bare m-HfO2(001) surface, Hf atom (bonded to 4 Cl, and to 2 O of the surface) of intact adsorbed HfCl4, adsorbed at an areal density of 0.95/nm² by PBEsol ΔSCF on r2SCAN+rVV10 geometries (remark: its lab check passed, but had no case like this; the surface is metastable, as it has a lower form; partly dissociated, with a bond stretched by over 18%; a bond of the surface opens; less sure for a transition metal in a compound) → hafnium 4f7/2 core-electron binding energy shift (ΔCEBE) from the same level in the substrate 0.26 eV